DFT results

crystal & case & functional & result \\
\hline
transition state of the gas-phase reaction CoCp(CO) + Si(OH)(NH2)3 → CoH(OSi(NH2)3)Cp(CO) & triplet path; second reactant: a molecular model of a silanol on nitride; surface modeled: silicon nitride & ωB97X-D3(BJ) & imaginary frequency ν‡ (absolute value) 569 cm-1; d(Co–N) of the additional bond between the reactants 2.23 Å; Mayer bond order (MBO) of the additional Co–N bond linking the reactants 0.36; total Hirshfeld charge of the reactant 1 fragment 0.18 e; sum of atomic spin populations over the first reactant 1.98 \\
SiHCl$_3$ + HI → SiCl$_3$I + H$_2$ protolysis transition state in the gas phase & S = 0 pathway & ωB97X-D3(BJ) & imaginary frequency ν‡ (absolute value) 899 cm-1; d(Si–H) of the additional bond between the reactants 1.79 Å; Mayer bond order (MBO) of the additional Si–H bond linking the reactants 0.24; total Hirshfeld charge of the reactant 1 fragment 0.12 e \\
transition state of the gas-phase reaction Ru(dmbd)(CO)2 + Si(NH2)(OSiH3)3 → RuH(NHSi(OSiH3)3)(dmbd)(CO)2 & singlet path; second reactant: a molecular model of an amino group on oxide; surface modeled: silicon oxynitride; dmbd: 2,3-dimethylbutadiene & ωB97X-D3(BJ) & imaginary frequency ν‡ (absolute value) 1094 cm-1; total Hirshfeld charge of the reactant 1 fragment 0.28 e \\
transition state of the gas-phase silylation WH2Cp2 + Si2H6 → WH(SiH3)Cp2 + SiH4 & S = 0 pathway & ωB97X-D3(BJ) & imaginary frequency ν‡ (absolute value) 222 cm-1; d(H–Si) of the additional bond between the reactants 1.79 Å; Mayer bond order (MBO) of the additional H–Si bond linking the reactants 0.23; total Hirshfeld charge of the reactant 1 fragment 0.55 e \\
the transition state of the gas-phase protolysis Ir(MeCp)(cod) + CH3OH → Ir(CH3O)(cod) + MeCpH & singlet path; MeCpH: 1-methylcyclopentadiene, cod: 1,5-cyclooctadiene & ωB97X-D3(BJ) & imaginary frequency ν‡ (absolute value) 781 cm-1; total Hirshfeld charge of the reactant 1 fragment 0.06 e \\
the transition state of the gas-phase ligand exchange RhCl(PF3)2 + SiH2Cl2 → RhH(PF3)2 + SiHCl3 & singlet path, step 2 of 2 & ωB97X-D3(BJ) & imaginary frequency ν‡ (absolute value) 38 cm-1; d(Rh–Si) of the additional bond between the reactants 2.47 Å; Mayer bond order (MBO) of the additional Rh–Si bond linking the reactants 0.62; d(P–H) of the additional bond between the reactants 2.27 Å; Mayer bond order (MBO) of the additional P–H bond linking the reactants 0.14; total Hirshfeld charge of the reactant 1 fragment 0.12 e \\
transition-state structure for vapor-phase formation of HCl and SiF(OSiH$_3$)$_3$ from HF and SiCl(OSiH$_3$)$_3$ & singlet path; second reactant: a molecular model of a chloride; surface modeled: silica & ωB97X-D3(BJ) & imaginary frequency ν‡ (absolute value) 260 cm-1; total Hirshfeld charge of the reactant 1 fragment 0.10 e \\
transition state of the gas-phase reaction Si(CH3)3(NHSi(CH3)3) + Si(NH2)4 → Si(CH3)3(NH2) + Si(CH3)3(NHSi(NH2)3) & singlet path; second reactant: a molecular model of an amino group; surface modeled: silicon nitride & ωB97X-D3(BJ) & imaginary frequency ν‡ (absolute value) 82 cm-1; total Hirshfeld charge of the reactant 1 fragment 0.15 e \\